DFT results

According to r²SCAN molecular dynamics, one impact of a neutral 25 eV Ar atom on Si(100)-(2×1), with one H on each dimer atom, after 6.8 exchanges per nm² of H for Cl (incident along the normal, on a line that passes 1.95 Å from Cl 1.9 Å above the top and 1.23 Å from Si 2.5 Å below the top, slab at 0 K, depths below the host's highest atom, negative above it) (remark: one trajectory, not a mean) has a kinetic energy of the substrate at t = 1.2 fs of 0.00 eV, a kinetic energy of the substrate at t = 7.1 fs of 0.00 eV, a kinetic energy of the substrate at t = 13 fs of 0.01 eV, a kinetic energy of the substrate at t = 19.1 fs of 0.08 eV, a kinetic energy of the substrate at t = 25.5 fs of 0.73 eV and a kinetic energy of the substrate at t = 32.3 fs of 2.37 eV.

According to r²SCAN molecular dynamics, one impact of a neutral 75 eV Ar atom on clean Cu(111) (at normal incidence, aiming point 0.1 Å from the center of the largest gap between surface atoms, line of incidence 1.36 and 1.47 Å from two surface Cu atoms, substrate at 0 K, depths relative to the highest substrate atom, positive into the substrate) (remark: one trajectory, not a mean) has a kinetic energy of the substrate at t = 22.7 fs of 11.64 eV, a kinetic energy of the substrate at t = 27.3 fs of 18.39 eV, a kinetic energy of the substrate at t = 48.4 fs of 36.03 eV, a kinetic energy of the substrate at t = 137.6 fs of 16.72 eV, a kinetic energy of the substrate at t = 243 fs of 14.77 eV and a kinetic energy of the substrate at t = 303.9 fs of 13.90 eV.

According to r²SCAN molecular dynamics, one impact of a neutral 50 eV Ar atom on MgO(100) surface without adsorbates (normal incidence, on a line 1.09 Å from O and 1.11 Å from Mg, both at the top, slab at 0 K, depth measured down from the highest host atom, negative above it) (remark: the total energy wasn't well conserved; one trajectory, not a mean) has a kinetic energy of the substrate at t = 23.1 fs of 12.62 eV, a kinetic energy of the substrate at t = 32.2 fs of 21.00 eV, a kinetic energy of the substrate at t = 125.9 fs of 16.41 eV, a kinetic energy of the substrate at t = 169.5 fs of 13.25 eV, a kinetic energy of the substrate at t = 202.3 fs of 14.83 eV and a kinetic energy of the substrate at t = 234.2 fs of 14.11 eV.

At the r²SCAN molecular dynamics level, one impact of a neutral 50 eV Ar atom on TiN(100) surface without adsorbates (perpendicular impact 0.1 Å from the topmost atom (N), trajectory 0.10 Å from N at the top and 0.10 Å from Ti at −2.2 Å relative to the top, substrate T = 0 K, depth referenced to the highest host atom, negative values above it) (remark: one trajectory, not a mean) shows a kinetic energy of the substrate at t = 232.3 fs of 12.17 eV and a kinetic energy of the substrate at t = 522.6 fs of 8.65 eV.

According to r²SCAN molecular dynamics, one impact of a neutral 50 eV Ar atom on clean W(110) (incident angle 30° (0° = normal), undeflected path 1.73 Å from one W and 0.96 Å from a second, both in the top layer, sample at 0 K, depths referenced to the topmost host atom, negative outward) (remark: one trajectory, not a mean) has a kinetic energy of the substrate at t = 135.5 fs of 8.59 eV and a kinetic energy of the substrate at t = 555.5 fs of 6.68 eV.

According to r²SCAN molecular dynamics, one impact of a neutral 75 eV Ar atom on bare Ru(0001) (incident along the normal, aimed at a point 0.1 Å from the highest Ru atom, on a line that passes 0.10 Å from Ru at the top and 1.48 Å from Ru 2.0 Å below the top, slab at 0 K, depths below the host's highest atom, negative above it) (remark: one trajectory, not a mean) has a kinetic energy of the substrate at t = 22.7 fs of 52.06 eV, a kinetic energy of the substrate at t = 29.4 fs of 40.64 eV, a kinetic energy of the substrate at t = 36.4 fs of 34.64 eV, a kinetic energy of the substrate at t = 43.3 fs of 41.72 eV, a kinetic energy of the substrate at t = 50.2 fs of 38.95 eV and a kinetic energy of the substrate at t = 93.8 fs of 15.56 eV.

According to r²SCAN molecular dynamics, one impact of a neutral 25 eV H atom on free monolayer of h-BN (incident along the normal, aimed at a point 0.1 Å from the highest B atom, on a line that passes 0.10 Å from B at the top and 1.38 Å from N at the top, slab at 0 K, depths below the host's highest atom, negative above it) (remark: one trajectory, not a mean) has a kinetic energy of the substrate at t = 5.7 fs of 5.77 eV, a kinetic energy of the substrate at t = 6.7 fs of 5.38 eV, a kinetic energy of the substrate at t = 7.8 fs of 4.86 eV, a kinetic energy of the substrate at t = 49.2 fs of 3.87 eV and a kinetic energy of the substrate at t = 131.7 fs of 3.16 eV.

At the r²SCAN molecular dynamics level, one impact of a neutral 50 eV Ar atom on (0001) surface of β-Si₃N₄ bearing 6.0 NH₂ and 6.0 NH per nm² (incident along the normal, on a line that passes 1.55 Å from H 0.1 Å above the top and 0.40 Å from H 0.8 Å below the top, slab at 0 K, depths below the host's highest atom, negative above it) (remark: one trajectory, not a mean) shows a kinetic energy of the substrate at t = 0.8 fs of 0.00 eV, a kinetic energy of the substrate at t = 5 fs of 0.00 eV, a kinetic energy of the substrate at t = 9.2 fs of 0.01 eV, a kinetic energy of the substrate at t = 13.4 fs of 0.20 eV, a kinetic energy of the substrate at t = 17.7 fs of 2.58 eV and a kinetic energy of the substrate at t = 20.3 fs of 6.26 eV.

According to r²SCAN molecular dynamics, one impact of a neutral 50 eV Ar atom on Cl:Si₀.₅Ge₀.₅(100)-2×1 with one terminal Cl on each of the two atoms of every dimer (75° off-normal incidence, trajectory 1.85 Å from Cl sitting 1.9 Å above the top and 1.08 Å from Cl sitting 2.0 Å above the top, 0 K substrate, depths referenced to the uppermost host atom, positive downward, negative above it) (remark: one trajectory, not a mean) has a kinetic energy of the substrate at t = 0.8 fs of 0.00 eV, a kinetic energy of the substrate at t = 5 fs of 0.00 eV, a kinetic energy of the substrate at t = 9.2 fs of 0.00 eV, a kinetic energy of the substrate at t = 13.4 fs of 0.00 eV, a kinetic energy of the substrate at t = 17.6 fs of 0.00 eV and a kinetic energy of the substrate at t = 21.7 fs of 0.00 eV.

At the r²SCAN molecular dynamics level, one impact of a neutral 15 eV Ar atom on freestanding graphene (at normal incidence, aiming point 0.1 Å from the center of the largest gap between surface atoms, line of incidence 1.32 and 1.36 Å from two surface C atoms, substrate at 0 K, depths relative to the highest substrate atom, positive into the substrate) (remark: one trajectory, not a mean) shows a kinetic energy of the substrate at t = 105.2 fs of 7.45 eV.

At the r²SCAN molecular dynamics level, one impact of a neutral 50 eV Ar atom on clean monoclinic HfO₂(1̄11) surface (polar angle 30° from the surface normal, flight line 1.97 Å from O 1.0 Å down from the top and 0.48 Å from Hf 1.5 Å down from the top, slab temperature 0 K, depth = distance below the highest host atom, negative if above) (remark: one trajectory, not a mean) shows a kinetic energy of the substrate at t = 362.6 fs of 7.11 eV.

At the r²SCAN molecular dynamics level, one impact of a neutral 15 eV Ar atom on monolayer of WS2 (incident along the normal, aimed at a point 0.1 Å from the highest atom, which is S, on a line that passes 0.10 Å from S at the top and 1.73 Å from W 1.6 Å below the top, slab at 0 K, depths below the host's highest atom, negative above it) (remark: one trajectory, not a mean) shows a kinetic energy of the substrate at t = 81.5 fs of 5.13 eV, a kinetic energy of the substrate at t = 96.8 fs of 2.50 eV, a kinetic energy of the substrate at t = 110.6 fs of 2.75 eV, a kinetic energy of the substrate at t = 152.9 fs of 4.36 eV and a kinetic energy of the substrate at t = 405.7 fs of 5.43 eV.